{"compound": "BaMgGa2", "space_group": "P21/m", "method": "r²SCAN", "energy of formation [eV/atom]": -0.38}
{"compound": "Na2CuSi4O10", "space_group": "No. 2", "method": "r2SCAN+U", "energy of formation [eV/atom]": -2.68}
{"compound": "Ir2ZnB", "space_group": "No. 194", "method": "r²SCAN", "energy of formation [eV/atom]": -0.29}
{"compound": "CaPdTe", "space_group": "No. 187", "method": "r²SCAN", "energy of formation [eV/atom]": -1.18}
{"compound": "TiV2Mo5", "space_group": "I4/mmm", "method": "r²SCAN", "energy of formation [eV/atom]": -0.10}
{"compound": "BaCa2Ga4", "space_group": "No. 71", "method": "r²SCAN", "energy of formation [eV/atom]": -0.52}
{"compound": "Sr2ScPd4Sb3", "space_group": "No. 115", "method": "r²SCAN", "energy of formation [eV/atom]": -0.91}
{"compound": "Ca6PN2", "space_group": "C2/m", "method": "r²SCAN", "energy of formation [eV/atom]": -0.90}
{"compound": "Rb2UBr2Cl4", "space_group": "C2/m", "method": "r2SCAN+U", "energy of formation [eV/atom]": -2.10}
{"compound": "Na3Ag3MnCl8", "space_group": "No. 166", "method": "r2SCAN+U", "energy of formation [eV/atom]": -1.41}
{"compound": "ScRuGa", "space_group": "No. 74", "method": "r²SCAN", "energy of formation [eV/atom]": -0.63}
{"compound": "Mg8Sn3Si", "space_group": "Pm-3m", "method": "r²SCAN", "energy of formation [eV/atom]": -0.23}
{"compound": "Au5Ge2Bi2", "space_group": "No. 12", "method": "r²SCAN", "energy of formation [eV/atom]": 0.11}
{"compound": "La5SnGe2", "space_group": "No. 140", "method": "r²SCAN", "energy of formation [eV/atom]": -0.85}
{"compound": "Fr2TiF6", "space_group": "P-3m1", "method": "r2SCAN+U", "energy of formation [eV/atom]": -3.49}
{"compound": "WFeGe", "space_group": "F-43m", "method": "r²SCAN", "energy of formation [eV/atom]": 0.04}
{"compound": "FeCo2RhN", "space_group": "P4/mmm", "method": "r²SCAN", "energy of formation [eV/atom]": -0.05}
{"compound": "CsFe4HC13O13", "space_group": "No. 9", "method": "r2SCAN+rVV10", "energy of formation [eV/atom]": -0.73}
{"compound": "CrFeCoSi", "space_group": "F-43m", "method": "r²SCAN", "energy of formation [eV/atom]": -0.17}
{"compound": "BaSrCaBr6", "space_group": "P-31c", "method": "r2SCAN+rVV10", "energy of formation [eV/atom]": -2.37}
{"compound": "PdZn2", "space_group": "No. 35", "method": "r²SCAN", "energy of formation [eV/atom]": -0.45}
{"compound": "Mo2CrB2", "space_group": "No. 71", "method": "r²SCAN", "energy of formation [eV/atom]": -0.38}
{"compound": "Mg5InGa", "space_group": "No. 123", "method": "r²SCAN", "energy of formation [eV/atom]": -0.08}
{"compound": "Hf3Zr3GeSb2", "space_group": "No. 189", "method": "r²SCAN", "energy of formation [eV/atom]": -0.65}